DD-r2SCAN predicts that C(O) in alpha-Al2O3 [R-3c] (net spin 1 μB at charge +3 and 0 μB at charge +2) (remark: it has rearranged away from the named sites; such values missed their lab check) has an energy released on relaxing charge state +3 from the equilibrium geometry of charge state +2 to its own of 1.85 eV, a Huang–Rhys factor in charge state +3, starting from the geometry of charge state +2 of 24, a ħω_eff, charge state q = +3, along the +3/+2 configuration coordinate of 71 meV, an energy released on relaxing charge state +2 from the equilibrium geometry of charge state +3 to its own of 1.84 eV, a Huang–Rhys factor in charge state +2, starting from the geometry of charge state +3 of 25 and a ħω_eff, charge state q = +2, along the +3/+2 configuration coordinate of 69 meV.
r2SCAN molecular dynamics gives the recoil ejection of HfCl from the surface of rearranged form of bare monoclinic HfO2(001), then modified (added HCl: 5.7 per nm²) (kick along the outward normal to the group HfCl as a whole, which has 5 Hf-O and 1 Hf-Cl bonds to the surface and whose Hf lies 2.21 Å below the highest atom, 1.06 nm² cell at 0 K, one trajectory after a recoil of 15.44 eV, the departing fragment being the kicked atoms with any ligands that hung on them, less any that have broken away) (remark: may be off, as the trajectory didn't conserve energy well) a vertical rise of the escaping fragment at 14.8 fs of 0.54 angstrom, a vertical rise of the escaping fragment at 29.8 fs of 1.03 angstrom, a vertical rise of the escaping fragment at 46.3 fs of 1.51 angstrom, a vertical rise of the escaping fragment at 65.8 fs of 2.01 angstrom, a vertical rise of the escaping fragment at 89.49 fs of 2.52 angstrom and a vertical rise of the escaping fragment at 117.97 fs of 3.01 angstrom.
HSE06 on r2SCAN geometries predicts that an In atom (neighbours O at 2.12, 2.13 and 2.20 Å; H at 1.93 Å; nearest metal Ga at 2.85 Å; 1.93 Å from the defect) at an O vacancy holding one H (charge 0; as H on metal; the missing O was bonded to 2 In, 1 Ga and 1 Zn; nearest metals In at 2.0 Å, Zn at 2.2 Å, Ga at 2.4 Å, In at 2.9 Å and Ga at 3.5 Å) in In-Ga-Zn oxide (amorphous, 2:3:1 metal atomic ratio) (remark: not checked against measurements; a learned potential made the glass; it may ionize in a larger cell; this method's Ga and In couplings were 30 to 70% too small in two measured radicals; the isotropic part lacks core polarization; this form is never the stable one in HSE06) has an isotropic ¹¹⁵In HFCC of 812 MHz, a weakest principal hyperfine coupling to the indium-115 nucleus of 740 MHz, a middle eigenvalue of the In-115 hyperfine matrix (ordered by magnitude) of 746 MHz and a principal hyperfine parameter Aii of ¹¹⁵In (largest in magnitude) of 949 MHz.
DD-PBE0 on HSE06 geometries predicts that P(Si)-H(i) in 3C-SiC (3C polytype, charge +1, spin 1/2, about C3v symmetry, nucleus: C with 1 H at 1.09 Å and 3 Si at 1.86 Å, 2.82 Å from the atom with the most spin) (remark: this charge is never the stable one) has a ¹³C Fermi contact term a of 38.2 MHz, an axial component b of the carbon-13 hyperfine tensor (A∥ = a + 2b) of 5.80 MHz and an integrated spin magnetization in the atom's Voronoi volume of 0.043 electrons.